SG4 run on triclinic NaSnAlF₆ in #1 (remark: doubtful: it includes the strain energy of another functional's geometry) finished: energy of formation = -2.9 eV per atom
r2SCAN run on trigonal ZrPdTe₄ in #164 finished: energy of formation = -0.7 eV per atom